DFT results

A (001) film of Ce2S3 (thickness ≈ 8 Å) was studied in HSE06 (remark: doubtful), where its EA equals 3.44 eV.

monoclinic Pb3Pt6SbZn2 in No. 6 was studied in SevenNet-l3i5 (machine-learned potential) (remark: doubtful: it relaxed to a cell whose proportions differ from the given one's by over 8%), where its B_0 equals 97 GPa.

The neutral point defect V_Sc in cubic Cu6O8Sc in No. 225 (60 atoms per supercell) was studied in r²SCAN, where its DOS within ~0.4 eV of E_F equals 0.464 states/eV per atom.

The point defect Se_As (site 2 of 5) in monoclinic Al5As5InSb in No. 6 (1 of 20 replaced) was studied in PBEsol, where its computed largest energy gap near the Fermi level equals 0.735 eV and its computed energy gap between occupied and unoccupied states equals 0.000 eV.

Within PBEsol, a (0 0 1) slab of orthorhombic AgMg2Sr in No. 63 (thickness t = 12.6 Å) is found to have a specific surface energy of 0.81 J m-2.

The point defect Cr_Mo in orthorhombic MoSi2Zr3 in No. 26 (1 of 4 replaced) was studied in SevenNet-l3i5 (machine-learned potential), where its substitution energy E_sub equals 0.65 eV.

Within MS-PBEl, a (1 0 0) slab of orthorhombic Bi2GeRh3 in No. 36 (thickness t = 11.6 Å) is found to have a DOS within ~0.2 eV of E_F of 0.656 states/eV per atom.

In the lab, GeSb4Te7 (amorphous) shows an optical gap of 0.5 eV (film, optical transmission). Within HSE06, hexagonal GeSb4Te7 in P-3m1 is found to have a computed largest energy gap near the Fermi level of 0.549 eV and a computed energy gap between occupied and unoccupied states of 0.549 eV.